- Sr-doped rock-salt CaO (4 Sr replacing Ca in 16 formula units), one quasi-random cell, stress-free, space group Fmm2: HSE06 on r²SCAN+rVV10 geometries (remark: not checked against measurements) theoretical VBM–CBM gap 5.10 eV
- zinc blende ZnO:Se with Se on 2.08% of anion sites, variable-cell relaxation to zero stress, Zn48O47Se supercell: HSE06 on r²SCAN+rVV10 geometries (remark: this method missed its lab check) theoretical VBM–CBM gap (counting any defect levels) 2.19 eV
- yttrium and tungsten co-doped o-HfO2 (Pbcn), dopant contents 6.25% Y and 3.12% W of cation sites, zero stress, one Hf29Y2WO64 special quasirandom structure (SQS): PBEsol (remark: not checked against measurements) theoretical VBM–CBM gap (counting any defect levels) 3.09 eV
- polar orthorhombic (Pca21) HfO2 with La on 6.25% of the cation sites and Nb on 6.25% of the cation sites, (001) film at 0% biaxial strain, one quasi-random Hf28La2Nb2O64 cell, uniform polarization reversal through the tetragonal structure: HSE06 on r²SCAN+rVV10 geometries theoretical VBM–CBM gap (at the transition state) 4.76 eV